Calculated properties

Task: estimate the HSE06 result for NaAcSbH (P-6m2) (+2% uniaxial strain parallel to [0001]).
Answer: lowest ω_opt(Γ) (< 0 if imaginary) 60.86 1/cm

Task: estimate the CHGNet 0.3.0 (machine-learned potential) result for Co4AlIn2Ge (Pmmm) (+4.5% biaxial strain parallel to (001)).
Answer: lowest ω_opt(Γ) (< 0 if imaginary) -89.14 1/cm

Q: What does PBEsol give for ordered CoPSe0.25S0.75 (R3)?
A: The lowest ω_opt(Γ) (< 0 if imaginary) is 178.5 1/cm, the average high-frequency dielectric constant is 21.14 and the mean long-wavelength refractive index is 4.598.

Q: What does PET-MAD-S 1.6+D3(BJ) (machine-learned potential) give for Li2GeSe3 (Imm2)?
A: The lowest ω_opt(Γ) (< 0 if imaginary) is 49.84 1/cm.

Q: What does MACE-MPA-0 (machine-learned potential) give for CdMnP (P4/nmm) (remark: doubtful: it relaxed to a cell whose proportions differ from the given one's by over 8%)?
A: The lowest ω_opt(Γ) (< 0 if imaginary) is 79.07 1/cm.

Q: What does HISS give for ordered Mg0.4Cd0.2Zn0.4Se (I-4m2)?
A: The lowest ω_opt(Γ) (< 0 if imaginary) is 41.07 1/cm.

Task: estimate the PET-MAD-S 1.6 (machine-learned potential) result for Cu3AsSe3S (R3m).
Answer: lowest ω_opt(Γ) (< 0 if imaginary) 69.19 1/cm

Task: estimate the SevenNet-0 (machine-learned potential) result for ScIn2GaN4 (Pmm2).
Answer: lowest ω_opt(Γ) (< 0 if imaginary) -145.2 1/cm

Task: estimate the PET-OMAD-S (machine-learned potential) result for CrSi2-type TaGe2.
Answer: lowest ω_opt(Γ) (< 0 if imaginary) 99.04 1/cm

Task: estimate the PBEsol result for hexagonal NbB2 (biaxially strained by +1.6% in the (10-10) plane, cell otherwise fixed).
Answer: lowest ω_opt(Γ) (< 0 if imaginary) 399.6 1/cm

Q: What does PBEsol give for MgY2Ag (P4mm)?
A: The lowest ω_opt(Γ) (< 0 if imaginary) is 90.07 1/cm, the phonon-limited basal-plane resistivity at 300 K is 75.24 μΩ·cm, the phonon contribution to the c-axis resistivity at 300 K is 105.1 μΩ·cm, the electron-phonon coupling constant λ is 0.987 and the electronic MFP λe (T = 300 K) is 1.728 nm.

Q: What does PBEsol give for CaIn2SnO6 (R3) (biaxially strained by +1.5% in the (10-10) plane, cell otherwise fixed)?
A: The lowest ω_opt(Γ) (< 0 if imaginary) is 125.2 1/cm, the average high-frequency dielectric constant is 4.654 and the mean long-wavelength refractive index is 2.157.